{"formula": "Sn4Cu", "sg": "#152", "xc": "DFT (PBEsol)", "electronic density of states near the Fermi level (within about 0.4 eV) [states/eV per atom]": 0.466}
{"formula": "Sc3As2Se", "sg": "#194", "xc": "DFT (PBEsol)", "electronic density of states near the Fermi level (within about 0.4 eV) [states/eV per atom]": 0.308}
{"formula": "As8Te3", "sg": "R-3m", "case": "at 2 GPa", "xc": "r2SCAN+rVV10", "remark": "doubtful: the k-mesh, or the interpolation on it, may be too coarse", "electronic density of states near the Fermi level (within about 0.4 eV) [states/eV per atom]": 0.210}
{"formula": "Sn2Rh", "sg": "#70", "xc": "DFT-LDA", "electronic density of states near the Fermi level (within about 0.4 eV) [states/eV per atom]": 0.465}
{"formula": "Cu2BeSiSe4", "sg": "#38", "xc": "DFT (r2SCAN)", "electronic density of states near the Fermi level (within about 0.4 eV) [states/eV per atom]": 0.153, "energy per atom referenced to the I-42m atomic arrangement [meV atom⁻¹]": 41.93}
{"formula": "Pt3NbSe6Te2", "sg": "#156", "xc": "r2SCAN+D3(BJ)", "electronic density of states near the Fermi level (within about 0.4 eV) [states/eV per atom]": 0.361}
{"formula": "MnAl3", "sg": "P42/mnm", "xc": "DFT (PBEsol)", "electronic density of states near the Fermi level (within about 0.4 eV) [states/eV per atom]": 0.393, "spin polarisation near the Fermi level [%]": 28.14, "largest local magnetic moment (spin contribution) [μB]": 0.959}
{"formula": "NbHf3O8", "sg": "#115", "case": "under biaxial strain of -0.75% in the (001) plane", "xc": "DFT (PBEsol)", "remark": "doubtful: the average over energy may be far from the value at the Fermi level itself, and can even change the other way", "electronic density of states near the Fermi level (within about 0.4 eV) [states/eV per atom]": 0.301}
{"formula": "Sn2Au3Co3", "sg": "#6", "case": "-2% uniaxial deformation along [010]", "xc": "hybrid DFT (HSE06)", "remark": "doubtful: the cells may be in different spin or electronic states, so their differences needn't come from the stated change", "electronic density of states near the Fermi level (within about 0.4 eV) [states/eV per atom]": 0.282, "largest local magnetic moment (spin contribution) [μB]": 1.903}
{"formula": "ZrNbFe2P2", "sg": "Pmn21", "case": "+4.5% shear strain between [001] and [010]", "xc": "optB88-vdW", "remark": "doubtful: the average over energy may be far from the value at the Fermi level itself, and can even change the other way", "electronic density of states near the Fermi level (within about 0.4 eV) [states/eV per atom]": 0.657}
{"formula": "Hf2Zr2C2SeS", "sg": "P3m1", "case": "P3m1 order with 37% unlike pairs", "xc": "DFT (r2SCAN)", "electronic density of states near the Fermi level (within about 0.4 eV) [states/eV per atom]": 0.207, "configurational energy relative to the ordered P-6m2 structure containing 32% unlike pairs [meV atom⁻¹]": 0.118}
{"formula": "Cu6Co3TiZr2", "sg": "#69", "xc": "optB86b-vdW", "electronic density of states near the Fermi level (within about 0.4 eV) [states/eV per atom]": 0.400}
{"formula": "CoFe5MnGe", "sg": "#6", "xc": "DFT (PBEsol)", "electronic density of states near the Fermi level (within about 0.4 eV) [states/eV per atom]": 0.987, "spin polarisation near the Fermi level [%]": -0.65, "largest local magnetic moment (spin contribution) [μB]": 2.366}
{"formula": "ordered Ta0.5Nb0.5S0.5Se1.5", "sg": "#164", "case": "P = 8 GPa", "xc": "LDA (VWN)", "electronic density of states near the Fermi level (within about 0.4 eV) [states/eV per atom]": 0.679}
{"formula": "ordered GeS1.25Te0.75", "sg": "#156", "xc": "r2SCAN+D3(BJ)", "electronic density of states near the Fermi level (within about 0.4 eV) [states/eV per atom]": 0.367}
{"formula": "Au5Mo", "sg": "#10", "case": "ε_biax = +1.6% in the (001) plane, all other strains zero", "xc": "HISS", "electronic density of states near the Fermi level (within about 0.4 eV) [states/eV per atom]": 0.281, "largest local magnetic moment (spin contribution) [μB]": 3.073}